Computed values

a mean-field microkinetic model on r2SCAN+rVV10//rev-vdW-DF2 (worse than guessing on published processes) run on thermal ALD of RuAl on Al-terminated RuAl(100) from Ru(C6H6)(chd), then AlH(CH3)2, doses: 10 Pa for 2 s then 100 Pa for 10 s, with 5 s purges, chd: 1,3-cyclohexadiene (remark: this model missed its lab check; growth from the precursor alone may be false; the model has no sink for the precursor's carbon, so any that stays limits growth; the cycles deposit an excess of the co-reactant's metal, with solid C favoured; the co-reactant alone keeps depositing its own metal) finished: net growth per cycle of aluminum at a deposition temperature of 400 °C = 140 atoms/nm², net growth per cycle of ruthenium at a deposition temperature of 400 °C = 0.0064 atoms/nm²
PBEsol on r2SCAN+rVV10 geometries run on (001)-oriented SrIrO3/P4mm-PbZr0.5Ti0.5O3/SrIrO3 heterostructure with IrO2-terminated electrodes under short-circuit boundary conditions, 17 cation planes thick, ending in PbO, ordered alloy, cubic perovskite SrIrO3 strained to fit the film, abrupt single-domain model (remark: the same calculation in r2SCAN+rVV10 missed its lab check; sensitive to spin; includes any change in the interface's bonding) finished: ferroelectric modulation of the electron barrier height (polarisation away from minus towards the electrode) = 1.10 eV
scalar-relativistic ωB97M-V run on free pair of neutral carbon and tantalum atoms, lowest electronic state found, relative to the separated-atom limit (remark: not checked against measurements; lacks spin-orbit coupling, which matters here) finished: energy relative to the separated atoms at R = 0.8 Å = 121.2 eV, energy relative to the separated atoms at R = 0.9 Å = 69.88 eV, energy relative to the separated atoms at R = 1 Å = 39.45 eV, energy relative to the separated atoms at R = 1.1 Å = 20.87 eV, energy relative to the separated atoms at R = 1.2 Å = 9.608 eV, energy relative to the separated atoms at R = 1.3 Å = 2.791 eV
r2SCAN+rVV10 run on titanium-doped ZrO2 in the polar Pca2_1 phase, Ti on 12.5% of cation sites, (001) film, 0% biaxial strain, one Zr28Ti4O64 SQS (remark: not checked against measurements) finished: average clamped static dielectric constant = 31.1, static relative permittivity ε_r along the film normal at constant strain = 36.3, orientationally averaged ε_∞ = 5.27, ε_a at fixed strain (static, long axis) = 23.8, constant-strain static dielectric constant, b-axis component = 33.3, static dielectric tensor component ε_33 at fixed strain, with 3 along the polar axis c = 36.3
harmonic transition-state theory on rev-vdW-DF2 run on reaction Co(acac)* → Co* + acac* on Al/Co-terminated CoAl(110), acac: acetylacetonate (remark: this method missed its lab check on barriers; the program warned about an electronic state; DFT didn't follow the whole path) finished: log10 k_f(200 °C) in s⁻¹ = 3.3, log10 k_f(300 °C) in s⁻¹ = 5.2, log10 k_f(400 °C) in s⁻¹ = 6.4, lg(k_rev/s⁻¹) at 300 °C, site-normalised, unit coverages = 5.7
LAK on r2SCAN geometries run on amorphous InGaZnO4, O atom (bonded to 1 Ga and 2 Zn; 3.44 Å from the defect) at an O vacancy holding two H (charge 0; as two H on metals; the missing O was bonded to 1 Ga and 2 Zn; nearest metals Zn at 1.5 Å, Zn at 2.7 Å, Zn at 2.8 Å, Zn at 3.5 Å and Ga at 3.5 Å) (remark: such values missed their lab check; a learned potential made the glass; the structure isn't a minimum in HSE06; includes a lasting rearrangement of the glass) finished: NQCC C_Q for ¹⁷O = 4.06 MHz
r2SCAN (VASP) run on SiC [P6_3mc, hexagonal], Al on C's site at the quadruple Shockley stacking fault (4,4) on (0001), 4H polytype, Zhdanov notation read towards the Si face, charge state -1 finished: QTAIM charge of Al in the site adjacent to the fault plane = 1.9 e, distance from Al on the site closest to the fault plane to its nearest Si neighbor = 2.175 Å, distance of the Al atom from its nominal position when occupying the site nearest the fault plane = 0.01 Å, Bader charge of Al far from the fault = 1.9 e, shortest Al–Si bond length far from the fault = 2.175 Å, off-site shift Δr(Al) at a site remote from the fault = 0.01 Å
HSE06 run on O vacancy with 2 of its neighboring O swapped for 2 N, near the a-Al2O3/a-InGaZnO4 interface, a-InGaZnO4 side of interface 1, d = 1.5 Å (remark: one site in one model) finished: net magnetic moment (spin only) in charge state 0 = 0.00 μB
RPBE//rev-vdW-DF2 run on Co2P [Pnma, orthorhombic] (remark: not checked against measurements; a lower electronic state may exist) finished: ΔG_f at T = 200 °C (harmonic, reference states: solid Co, black P) = -0.463 eV per atom, ΔG_f at T = 300 °C (harmonic, reference states: solid Co, black P) = -0.462 eV per atom, ΔG_f at T = 400 °C (harmonic, reference states: solid Co, black P) = -0.460 eV per atom
HSE06-D3(BJ)//r2SCAN+rVV10 run on amorphous HfO2 with 6.7 OH per nm², reaction [I]* + HfCp(NMe2)3 → NMe2* + [I]Hf(C5H5)(NMe2)2 (HfCp(NMe2)3 = (cyclopentadienyl)tris(dimethylamido)hafnium) at a full inhibitor layer of iodoethane (bound by EtI → C2H5* + I*; 1.7 per nm²), less one molecule per cell,, 1.19 nm² cell (remark: not checked against measurements; one patch of a glass that a learned potential made; other bonds change too) finished: ΔE, separated reactants → separated products = -0.54 eV
ωB97M-V/SMD//B3LYP-D4 run on the aqueous cleavage of the Hf-O bond of Hf(OH)3-OHf(OH)3 (a cluster model of HfO2) by water (helped by NH3), 3 further explicit waters, etchant at 1 mol/L, hydrolysis (remark: this method missed its lab check; includes the metal's uptake of water; the metal may hold too few waters; forms with a further bridge, which can be much lower, were left out) finished: ΔG of the reactant complex vs. separated reactants (25 °C) = -129.0 kJ mol⁻¹, ΔG_TS relative to the free reactants for Hf–O bond scission at 25 °C = -70.2 kJ mol⁻¹, free energy of the product complex with respect to the isolated reactants at 25 °C = -73.1 kJ mol⁻¹
HSE06 run on Al3YN4 [Cm, monoclinic], ruthenium substituting for aluminum, chemically ordered alloy, 2a site, 4 N neighbors, mean bond length 1.95 Å finished: photoluminescence linewidth at 300 K for recombination of a valence-band hole with the defect in charge state 0 = 0.56 eV
r2SCAN+rVV10 run on O(2×2)/Ru(0001) surface with hcp-site O at 1/4 ML coverage, Br atom (in Br2Si; bonded to Si) of reacted SiBr4 (split into Br2Si (on O and Ru) and 2 × Br (on Ru)), 0.99 nm⁻² coverage (remark: other products may be lower) finished: interatomic distance between bonded Br and Si atoms = 2.24 Å, height above the topmost non-hydrogen atom of the adsorbate-free surface = 2.9 Å
r2SCAN on PBEsol geometries run on TiSi2 [Fddd], randomly placed interstitial O atoms, 11.9 per 100 lattice sites (remark: the interstitials may not be on their most stable site; not fully relaxed) finished: approx. Ti share of PDOS(E_F) = 80 %, approx. Si share of PDOS(E_F) = 16 %, approx. O share of PDOS(E_F) = 4 %
r2SCAN+rVV10 run on HCl-dosed m-ZrO2(-111), initially clean, at an uptake of 6.8 HCl nm⁻², simulation cell with a 1.33 nm² cross-section parallel to the surface (remark: a rebuilt layer, which a real surface needn't reach; from a provisional projection) finished: H-O ICOHP (avg.), added H attached to 1 O = -8.71 eV, mean BO(H–O) by ICOBI, added H bonded to 1 O = 0.69
PBEsol run on S substituting for Si at the coincidence interface of B20 CoSi(001) with Ru(0001), A = 0.96 nm² per solute, coincidence lattice of 5:15 surface meshes, azimuthal rotation 11.6°, Ru strained by 2.5% and -1.4% (remark: the same calculation in r2SCAN missed its lab check; an idealized interface, with no sites tried inside the Ru; the interface was relaxed in a higher electronic state; the conductor would break within itself first) finished: change in Griffith work of interfacial separation per solute atom (Rice-Wang, negative if embrittling), solute on the CoSi fracture surface = -1.07 eV
r2SCAN+rVV10 run on titanium-doped HfO2 in the polar Pca2_1 phase, Ti on 6.25% of cation sites, (111) film, +2% biaxial strain, Hf30Ti2O64 SQS cell, homogeneous polarization switching with polar and spacer layers interchanged (remark: this method missed its lab check; real films switch at far lower fields) finished: theoretical intrinsic coercivity from the steepest slope of the polarization-reversal path, forward = 10.5 MV/cm, homogeneous-switching coercive field from the path's steepest slope, backward = 10.5 MV/cm
r2SCAN+rVV10 run on Hf0.5Zr0.5O2:Sc (Pca2₁, 6.25% cation-site substitution, 1.56% of O sites vacant for charge balance), stress-free, Hf15Zr15Sc2O63 SQS supercell, one configuration finished: Sc effective coordination number = 6.2, average bond length of Sc = 2.137 Å, Hf effective coordination number = 6.7, average bond length of Hf = 2.129 Å, Zr effective coordination number = 6.7, average bond length of Zr = 2.142 Å
optB88-vdW//rev-vdW-DF2 run on CoSi [P2_13, cubic], (110) surface, outer planes as cut: Si/Si/CoSi/Co at depths of 0.0/0.4/1.0/1.6 Å (remark: not checked against measurements) finished: workfunction = 4.95 eV [expt.: CoSi (P213): work function = 4.87 eV (polycrystal)]
PBEsol run on Rh [Fm-3m, cubic], randomly placed interstitial O atoms, 2.9 defects per 100 lattice sites finished: r.m.s. atomic displacement √⟨u²⟩ relative to the lattice sites = 0.10 Å, largest principal strain against the perfect crystal at equal volume (in any cell, uncertain by up to 2 points) = 0.1 %, average CN (interstitial–Rh) = 4
r2SCAN+rVV10 run on zinc-blende InP [F-43m], Sn on P's site (remark: this charge state isn't settled) finished: tin Bader net charge at a total defect charge of +1 = -0.17 e
HSE06 run on tetragonal GeO2, interstitial carbon, at the global minimum of its migration energy profile (remark: not checked against measurements) finished: minimum eigenvalue of the elastic dipole tensor P(q = +4), electron chemical potential at the VBM (positive for a defect that expands the host) = 12.8 eV, intermediate principal value of the force dipole tensor (elastic dipole, positive for dilation of the crystal) in the +4 charge state, E_F at the valence band top = 18.8 eV, elastic dipole tensor, max. principal value (q = +4, E_F at VBM, > 0 for expansion) = 35.5 eV
LDA on PBEsol geometries run on WSi2 [I4/mmm, tetragonal], randomly placed B atoms on Si sites, defect-to-lattice-site ratio 5.8:100, corresponding to 9% of the silicon positions finished: Fermi-level DOS per atom = 0.27 states/(eV atom)
PBE0-D3(BJ) on r2SCAN+rVV10 geometries run on non-crystalline AlN, reaction Al-N + H2 → Al-H + H-N of one molecule with one Al-N bond, average of 2 typical bonds (remark: barely checked against measurements; a learned potential made the glass; probably about 0.2 eV too low, to judge by coupled cluster on molecules; the search is unsure in glasses with a metal; many such bonds gave no path; the molecule may have easier ways to react; at some sites the attacked bond doesn't fully break) finished: relative TS energy ΔE_TS (w.r.t. the gas-phase reactant and guest-free glass) = 2.23 eV